ferroelectric Pca2_1 Hf0.5Zr0.5O2(111) film sandwiched between Ru(0001) electrodes under short-circuit conditions, 6 cation planes thick, ordered alloy, hcp Ru strained to fit the film, abrupt single-domain model, polarization counted from cubic fluorite, polarized from bottom to top, with one O vacancy just under cation plane 2 from the bottom (by its place in the cubic fluorite), on a site that is threefold in the bulk, one per 45 Å², neutral cell, planes counted from the interface that the polarization points away from
functional: r2SCAN+rVV10
remark: not checked against measurements; the defect is spread over several sites
shift of the local bands in cation layer 1 caused by the defect, measured from the Fermi energy: -0.11 eV
shift of the local bands in cation layer 2 caused by the defect, measured from the Fermi energy: -0.04 eV
shift of the local bands in cation layer 3 caused by the defect, measured from the Fermi energy: -0.09 eV
shift of the local bands in cation layer 4 caused by the defect, measured from the Fermi energy: -0.03 eV
shift of the local bands in cation layer 5 caused by the defect, measured from the Fermi energy: -0.01 eV
shift of the local bands in cation layer 6 caused by the defect, measured from the Fermi energy: 0.00 eV